With LDA, we obtain for N-site O (site 1 of 8) in ordered Ge0.5Si2.5N4 (#6) (1 in 24) a lattice constant a of 7.649 Å, a lattice constant b of 2.938 Å, a lattice constant c of 7.702 Å, a mean distance from the doped site to its 3 nearest neighbours of 1.795 Å and a change in volume per atom of 0.652 %.
Calculations on the (010) surface of Al2InGaTe3Se (Immm) (14.6 Å film) with PBEsol yield a density of states within about 0.2 eV of the Fermi level of 0.449 states/eV per atom.
With r2SCAN, we obtain for the (100) face of FeB-type hafnium monosilicide (10.2 Å film) a mean distance to the nearest neighbour of 2.545 Å, a distance between the film's outermost nuclei of 8.638 Å and a shortest distance between two atoms of 2.423 Å.
Calculations on O-site N (site 4 of 4) in BST50 (BaSrTi2O6) (#8) (8.33% N) with PBE yield a net spin moment of the cell of 1.001 μB.
With HSE06@PBE, we obtain for the (010) face of monoclinic zirconia (#14) (10.4 Å film) a computed band gap of 3.47 eV. Experimentally, bulk ZrO2 (monoclinic, P21/c) has a band gap of 5.83 eV (direct).
Calculations on Cs2SnPbCl3Br3 (#6) with PET-MAD-S 1.6 (machine-learned potential) yield an energy of formation of -1.64 eV per atom.
With PW91, we obtain for the (101) surface of Bi2O2Se (I4/mmm) (11.1 Å film) (remark: doubtful: it includes the strain energy of another functional's geometry) a surface energy of 0.56 J/m².
With r2SCAN+D4, we obtain for ordered Bi2Se1.5S1.5 (#10) a mean electron mass of 0.20 electron masses.
Calculations on N-site C (next to 1 Al and 3 Ga) in InGaAlN3 (#156) (16.7% C) with LDA (remark: doubtful) yield a net spin moment of the cell of 0.103 μB and a largest spin moment on one atom of 0.070 μB.
Calculations on the (001) face of rock salt gallium nitride (#225) (8.5 Å film) with WC yield a surface energy of 1.13 J/m².
Calculations on the (001) surface of Ag (Fm-3m) (10.1 Å film) with EAM (force field) yield a surface energy of 0.98 J/m². Measurements on Ag (Fm-3m) find a mean surface energy of 1.14 J/m².
With PBE+D3(BJ), we obtain for BiSbSe3 (R3m) a lattice constant a of 4.085 Å, a lattice constant c of 28.23 Å, a density of 6.932 g/cm³, a mean distance to the nearest neighbour of 2.865 Å and a mean spacing of the layers of 9.410 Å.
With PBEsol, we obtain for TaSiC2 (#156) (remark: without LO-TO splitting) a top optical phonon of 821 cm⁻¹.
Calculations on a (100)-oriented film of GaAl2As3 (about 10 Å thick ({110} on the underlying cubic axes), with P for the outermost As) with PBE (remark: doubtful) yield a computed smallest direct gap of 1.163 eV.
With PBEsol, we obtain for the (10-10) face of NbReSi (#189) (5.9 Å film) a density of states within about 0.2 eV of the Fermi level of 1.006 states/eV per atom.
Calculations on the neutral O vacancy (next to 2 Zr) in ZrNbO4 (#115) (24-atom cell, from the pure elements) with MACE-MPA-0 (machine-learned potential) yield a defect formation energy of 5.34 eV.